At the WC level, the point defect $\mathrm{V_{Ta}}$ (q = 0) in Ti$_3$TaN (#221) (40-atom supercell, referenced to the pure elements) (remark: doubtful: it includes the strain energy of another functional's geometry) shows a formation energy E$_f$ of 2.2 eV.
At the HSE06 hybrid DFT level, the point defect $\mathrm{O_{i}}$ (q = 0) in Au$_5$Cu$_7$ (#12) (36-atom supercell, Au-rich conditions) (remark: doubtful: it includes the strain energy of another functional's geometry) shows a formation energy E$_f$ of 0.4 eV.
According to MACE-MPA-0 (machine-learned potential), the point defect $\mathrm{V_{O}}$ (q = 0) (site 1 of 4) in TiRu$_3$O$_8$ (#10) (48-atom supercell, referenced to the pure elements) has a formation energy E$_f$ of 3.0 eV.
At the N12 level, a neutral Se interstitial in CaCu2Sb2O4Se2 (I4/mmm) (44-atom cell, from the pure elements) (remark: doubtful: it includes the strain energy of another functional's geometry) shows a formation energy E$_f$ of 1.1 eV.